{"formula": "S diffusion along the fcc-Ir (001) Σ5 twist grain boundary", "xc": "DFT (PBEsol)", "remark": "the same calculation in r2SCAN missed its lab check", "relative energy of substitutional S, referenced to the most stable S state there [eV]": 0.00, "energy difference between the substitutional S–vacancy pair on Ir sites and the most stable state of S there [eV]": 0.71, "excess energy of interstitial or interstitialcy S over the most favorable S state there [eV]": 1.09}